Calculated properties

the gas-phase reaction InF3(NMe3) → InF3 + NMe3 was studied in a collision-limit estimate on ωB97M-V//PBE0-D3(BJ) (remark: not checked against measurements), where its maximum possible log10 k∞ at 200 °C, k∞ in s⁻¹ equals 0.1, its maximum possible log10 k∞ at 300 °C, k∞ in s⁻¹ equals 3.3 and its maximum possible log10 k∞ at 400 °C, k∞ in s⁻¹ equals 5.5.
the gas-phase reaction BEtCl2 → BCl2 + Et was studied in a collision-limit estimate on ωB97M(2)//PBE0-D3(BJ) (remark: not checked against measurements), where its maximum possible log10 k∞ at 200 °C, k∞ in s⁻¹ equals -28.4, its maximum possible log10 k∞ at 300 °C, k∞ in s⁻¹ equals -20.0 and its maximum possible log10 k∞ at 400 °C, k∞ in s⁻¹ equals -14.2.